formula & system & method & remark & Sb 3d5/2 core-level binding energy (CLBE, from the surface's pre-adsorption vacuum level, aligned to one measured peak) [eV] \\
\hline
α-cristobalite SiO2(101) surface with 4.9 single silanol groups per nm² & Sb atom (in C4H12N2Sb; bonded to 2 N, and to O of the surface) of the adsorbed product of the step O-H* + Sb(NMe2)3 → O-Sb(NMe2)2* + HNMe2, adsorbate coverage of 0.61 per nm² & PBEsol ΔSCF on r2SCAN+rVV10 geometries & its lab check passed, but had no case like this; its calibration, in a metal, may not carry over; the product may have lower forms; less sure, as electrons probably drifted into a level that the hole pulls down & 535.60 \\